Calculated properties

RuRh3(10-10) surface (P63/mmc), slab thickness = 9.3 Å by HISS (remark: doubtful) → average DOS within approximately ±0.2 eV of the Fermi level 0.995 states/eV per atom
RuRhCoAl3(11-20) surface (P3m1), slab thickness = 4.1 Å by GGA-PBEsol → average DOS within approximately ±0.2 eV of the Fermi level 1.001 states/eV per atom, spin polarization near the Fermi level -42.08 %, highest spin moment of any atom 1.160 μB
Sn3Ge5C2 (Imm2) by r²SCAN → average DOS within approximately ±0.2 eV of the Fermi level 0.154 states/eV per atom
Ca2Ir2Al3 (C2/m), (001) surface, 12.8 Å film by HSE (remark: doubtful) → average DOS within approximately ±0.2 eV of the Fermi level 0.334 states/eV per atom
hexagonal C40 titanium disilicide by vdW-DF2 → average DOS within approximately ±0.2 eV of the Fermi level 0.433 states/eV per atom
Sc2Ir3Ga (P-3m1), (10-10) surface, 11.5 Å film by GGA-PBEsol → average DOS within approximately ±0.2 eV of the Fermi level 0.501 states/eV per atom
YbPb3 (Pm-3m), (111) surface, 11.1 Å film by r2SCAN+SOC (remark: doubtful) → average DOS within approximately ±0.2 eV of the Fermi level 2.381 states/eV per atom
CuZn2Al(100) surface (I4/mmm), slab thickness = 5.6 Å by v2-sregTM (remark: doubtful) → average DOS within approximately ±0.2 eV of the Fermi level 0.350 states/eV per atom
FeZn2(001) surface (Cmcm), slab thickness = 6.3 Å by GGA-PBEsol → average DOS within approximately ±0.2 eV of the Fermi level 0.779 states/eV per atom, highest spin moment of any atom 2.541 μB
ZrNbMn2 (Fm-3m) by GGA-PBEsol → average DOS within approximately ±0.2 eV of the Fermi level 0.812 states/eV per atom, mean Fermi speed 3.905 10⁵ m/s, spin polarization near the Fermi level -19.81 %, Hill shear modulus 69.59 GPa, polycrystalline Young's modulus (Hill) 186.8 GPa, C11 369.8 GPa
CaBi (P63/mmc) by SG4 → average DOS within approximately ±0.2 eV of the Fermi level 0.351 states/eV per atom, mean Fermi speed 7.691 10⁵ m/s
In5Ge(010) surface (Cmmm), slab thickness = 8.2 Å by HSE → average DOS within approximately ±0.2 eV of the Fermi level 0.383 states/eV per atom
LaIrGeN (P4/nmm) by r²SCAN → average DOS within approximately ±0.2 eV of the Fermi level 0.287 states/eV per atom
TaIr2, (010) film, about 12 Å thick, with Co for the outermost Ir by GGA-PBEsol → average DOS within approximately ±0.2 eV of the Fermi level 0.797 states/eV per atom, spin polarization near the Fermi level -21.44 %, highest spin moment of any atom 0.630 μB
PdAu2Sn2Sb2 (C2/m) by HISS+SOC → average DOS within approximately ±0.2 eV of the Fermi level 0.354 states/eV per atom
Ru2NiCu5(11-20) surface (P3m1), slab thickness = 6.4 Å by r²SCAN → average DOS within approximately ±0.2 eV of the Fermi level 0.843 states/eV per atom
RhSn2 (Fm-3m) by HSE12s → average DOS within approximately ±0.2 eV of the Fermi level 0.311 states/eV per atom, mean Fermi speed 10.34 10⁵ m/s
Ta8Pd (I4/mmm), (100) surface, 4.8 Å film by HSE (remark: doubtful) → average DOS within approximately ±0.2 eV of the Fermi level 0.520 states/eV per atom
Co2NiAl(11-20) surface (R3m), slab thickness = 3.8 Å by GGA-PBEsol → average DOS within approximately ±0.2 eV of the Fermi level 1.281 states/eV per atom, spin polarization near the Fermi level -48.69 %, highest spin moment of any atom 1.894 μB
IrNiSe4 (C2/m), sheet, 2 layers by r2SCAN+rVV10 → average DOS within approximately ±0.2 eV of the Fermi level 0.560 states/eV per atom
LaRuGe(100) surface (P4/nmm), slab thickness = 8.6 Å by HISS → average DOS within approximately ±0.2 eV of the Fermi level 0.271 states/eV per atom
BaSi2, (010) film, about 8 Å thick by GGA-PBEsol → average DOS within approximately ±0.2 eV of the Fermi level 0.435 states/eV per atom
Nb2Pt, slab model of the (101) surface, around 12 angstroms thick, outermost niobium swapped out for hafnium by r²SCAN → average DOS within approximately ±0.2 eV of the Fermi level 0.996 states/eV per atom
CaMgAuIn, slab model of the (110) surface, thickness ≈ 12 Å, indices referred to the ordered cell, Cd substituted for the outermost In by HSE (remark: doubtful) → average DOS within approximately ±0.2 eV of the Fermi level 0.489 states/eV per atom